{"compound": "CrNbO₆PbSr", "space_group": "#216", "system": "-2.25% biaxial strain in the (001) plane, other dimensions held", "method": "PBE", "total magnetic moment per atom [μ_B/atom]": 0.30}
{"compound": "CoNiPd₂", "space_group": "#225", "system": "at 6 GPa", "method": "PBEsol", "total magnetic moment per atom [μ_B/atom]": 0.83}
{"compound": "CNTiW", "space_group": "#156", "system": "-3% uniaxial strain along [0001]", "method": "PBEsol", "total magnetic moment per atom [μ_B/atom]": 0.00}
{"compound": "Cr₉FeSi₆", "space_group": "#87", "method": "PBE", "total magnetic moment per atom [μ_B/atom]": 0.65}